First-principles data

crystal, theory, height of the palladium atom over the uppermost atoms of the pristine surface [Å], off-site relaxation distance of palladium [Å], minimum Pd–Co interatomic distance [Å], minimum Pd–Al interatomic distance [Å], Bader charge on Pd [e], largest shift in a host atom's position [Å]
Pd in place of one Al atom 4.1 Å below the Al/Co-terminated CoAl(110) surface, rev-vdW-DF2, -4.10, 0.03, 2.51, 2.79, -0.74, 0.09